Simulation summary

## YbCrO3 (space group Pnma), neutral O vacancy (4-fold site), 40-atom cell
DFT (PBEsol) results
mean radial shift ⟨Δr⟩ of the defect's first neighbours (negative if inward): -0.026 Å
maximum change in position of a host atom: 0.064 Å

## In2Ga2SSe3 (space group Pm), neutral missing gallium atom (next to 1 Ga, 2 S and 1 Se), 32-atom cell
r2SCAN+D3(BJ) results
mean radial shift ⟨Δr⟩ of the defect's first neighbours (negative if inward): 0.139 Å
maximum change in position of a host atom: 0.914 Å

## Sc6BiO12 (space group R-3), neutral missing oxygen atom (4-fold site), 38-atom cell
DFT (PBEsol) results
mean radial shift ⟨Δr⟩ of the defect's first neighbours (negative if inward): 0.259 Å
maximum change in position of a host atom: 0.391 Å

## W2SSeTe2 (space group P3m1), neutral Se-on-S antisite, 24-atom cell
r2SCAN+rVV10 results
mean radial shift ⟨Δr⟩ of the defect's first neighbours (negative if inward): 0.034 Å
maximum change in position of a host atom: 0.034 Å

## Sc6As3PS2 (space group C2/m), neutral P-on-As antisite (site 1 of 2), 36-atom cell
DFT (r2SCAN) results
mean radial shift ⟨Δr⟩ of the defect's first neighbours (negative if inward): -0.047 Å
maximum change in position of a host atom: 0.058 Å

## Cd7Se5Te2 (space group R3m), neutral missing cadmium atom (site 7 of 7), 42-atom cell
DFT (r2SCAN) results
mean radial shift ⟨Δr⟩ of the defect's first neighbours (negative if inward): -0.142 Å
maximum change in position of a host atom: 0.312 Å

## Nb2Mo3 (space group P4/mmm), neutral Mo vacancy (site 4 of 4), 40-atom cell
DFT (r2SCAN) results
mean radial shift ⟨Δr⟩ of the defect's first neighbours (negative if inward): -0.022 Å
maximum change in position of a host atom: 0.030 Å

## La3RhAg2In3 (space group P31m), neutral La vacancy, 27-atom cell
DFT (r2SCAN) results
mean radial shift ⟨Δr⟩ of the defect's first neighbours (negative if inward): -0.019 Å
maximum change in position of a host atom: 0.130 Å

## Mo2Ru3Si3Ge2 (space group P2/m), neutral missing ruthenium atom (next to 2 Ge, 2 Mo, 4 Ru and 6 Si), 30-atom cell
DFT (r2SCAN) results
mean radial shift ⟨Δr⟩ of the defect's first neighbours (negative if inward): 0.018 Å
maximum change in position of a host atom: 0.212 Å

## Ni2AuZn (space group P4/mmm), neutral Ni vacancy, 32-atom cell
DFT (PBEsol) results
mean radial shift ⟨Δr⟩ of the defect's first neighbours (negative if inward): -0.012 Å
maximum change in position of a host atom: 0.085 Å

## WTiSiGe3 (space group C2), neutral silicon-on-germanium antisite (next to 7 Ge, 2 Si, 2 Ti and 3 W), 36-atom cell
DFT (r2SCAN) results
mean radial shift ⟨Δr⟩ of the defect's first neighbours (negative if inward): -0.021 Å
maximum change in position of a host atom: 0.045 Å

## Bi2Pd (space group Pa-3), neutral Bi-on-Pd antisite, 24-atom cell
DFT (r2SCAN) results
mean radial shift ⟨Δr⟩ of the defect's first neighbours (negative if inward): 0.277 Å
maximum change in position of a host atom: 0.278 Å

## LaCoC (space group P4_2/mmc), neutral missing lanthanum atom, 24-atom cell
DFT (r2SCAN) results
mean radial shift ⟨Δr⟩ of the defect's first neighbours (negative if inward): 0.070 Å
maximum change in position of a host atom: 0.340 Å

## BaUSi2O8 (space group Cmcm), neutral O vacancy (site 3 of 5), 24-atom cell
DFT (PBEsol) results
mean radial shift ⟨Δr⟩ of the defect's first neighbours (negative if inward): 0.325 Å
maximum change in position of a host atom: 0.555 Å

## Ga3Al3N4P2 (space group P-4m2), neutral nitrogen-on-phosphorus antisite, 48-atom cell
DFT (r2SCAN) results
mean radial shift ⟨Δr⟩ of the defect's first neighbours (negative if inward): -0.288 Å
maximum change in position of a host atom: 0.347 Å

## In2Ga2AsSb3 (space group Amm2), neutral missing arsenic atom, 32-atom cell
DFT (r2SCAN) results
mean radial shift ⟨Δr⟩ of the defect's first neighbours (negative if inward): -0.012 Å
maximum change in position of a host atom: 0.609 Å

## Na2GeO3 (space group Cm), neutral missing sodium atom, 36-atom cell
DFT (r2SCAN) results
mean radial shift ⟨Δr⟩ of the defect's first neighbours (negative if inward): 0.148 Å
maximum change in position of a host atom: 0.222 Å

## WAs2 (space group C2/m), neutral arsenic-on-tungsten antisite, 36-atom cell
DFT (r2SCAN) results
mean radial shift ⟨Δr⟩ of the defect's first neighbours (negative if inward): 0.082 Å
maximum change in position of a host atom: 0.188 Å

## SrCaY4S8 (space group R3m), neutral missing yttrium atom (4-fold site), 28-atom cell
hybrid DFT (HSE06) results
remark: doubtful: the cells may differ in a second way, such as a distortion that only some of them made, so their differences needn't come from the stated change
mean radial shift ⟨Δr⟩ of the defect's first neighbours (negative if inward): 0.412 Å
maximum change in position of a host atom: 2.001 Å

## Co4PtNi3 (space group Pmma), neutral platinum-on-cobalt antisite (site 1 of 2), 32-atom cell
DFT (r2SCAN) results
mean radial shift ⟨Δr⟩ of the defect's first neighbours (negative if inward): 0.045 Å
maximum change in position of a host atom: 0.092 Å

## FePO4 (space group P-1), neutral missing iron atom, 36-atom cell
DFT (r2SCAN) results
remark: doubtful
mean radial shift ⟨Δr⟩ of the defect's first neighbours (negative if inward): 0.019 Å
maximum change in position of a host atom: 0.344 Å

## LaSc2O4 (space group Fd-3m), neutral missing scandium atom, 56-atom cell
DFT (r2SCAN) results
mean radial shift ⟨Δr⟩ of the defect's first neighbours (negative if inward): 0.492 Å
maximum change in position of a host atom: 0.523 Å

## MnFeNi14 (space group P4/mmm), neutral missing nickel atom (site 5 of 5), 32-atom cell
DFT (PBEsol) results
mean radial shift ⟨Δr⟩ of the defect's first neighbours (negative if inward): -0.026 Å
maximum change in position of a host atom: 0.089 Å

## YTl2GaI6 (space group R3), neutral yttrium-on-thallium antisite (site 1 of 2), 30-atom cell
DFT (r2SCAN) results
mean radial shift ⟨Δr⟩ of the defect's first neighbours (negative if inward): -0.364 Å
maximum change in position of a host atom: 0.729 Å

## La2Pt3SnSi4 (space group P-4m2), neutral missing platinum atom (5-fold site), 30-atom cell
DFT (r2SCAN) results
mean radial shift ⟨Δr⟩ of the defect's first neighbours (negative if inward): -0.438 Å
maximum change in position of a host atom: 2.326 Å

## Zr5Pb3As (space group P6_3/mcm), neutral lead-on-zirconium antisite (7-fold site), 36-atom cell
DFT (r2SCAN) results
mean radial shift ⟨Δr⟩ of the defect's first neighbours (negative if inward): 0.083 Å
maximum change in position of a host atom: 0.215 Å

## LaBi3Fe4O12 (space group Pm), neutral Fe-on-Bi antisite (site 2 of 3), 40-atom cell
DFT (r2SCAN) results
mean radial shift ⟨Δr⟩ of the defect's first neighbours (negative if inward): -0.100 Å
maximum change in position of a host atom: 0.435 Å

## Ta5Nb7 (space group Cmmm), neutral missing tantalum atom (site 1 of 3), 24-atom cell
DFT (r2SCAN) results
mean radial shift ⟨Δr⟩ of the defect's first neighbours (negative if inward): -0.035 Å
maximum change in position of a host atom: 0.061 Å

## inverse perovskite Ca3TlN, neutral missing nitrogen atom, 40-atom cell
DFT (r2SCAN) results
mean radial shift ⟨Δr⟩ of the defect's first neighbours (negative if inward): 0.194 Å
maximum change in position of a host atom: 0.194 Å

## FeNi7 (space group P4/mmm), neutral missing nickel atom (site 1 of 3), 32-atom cell
DFT (r2SCAN) results
mean radial shift ⟨Δr⟩ of the defect's first neighbours (negative if inward): -0.028 Å
maximum change in position of a host atom: 0.070 Å

## Al4NAs3 (space group C2), neutral nitrogen-on-arsenic antisite (site 1 of 2), 48-atom cell
DFT (PBEsol) results
mean radial shift ⟨Δr⟩ of the defect's first neighbours (negative if inward): -0.421 Å
maximum change in position of a host atom: 0.444 Å

## Y4Sc3InN8 (space group P2/m), neutral Sc vacancy (site 1 of 2), 32-atom cell
DFT (r2SCAN) results
mean radial shift ⟨Δr⟩ of the defect's first neighbours (negative if inward): 0.163 Å
maximum change in position of a host atom: 0.176 Å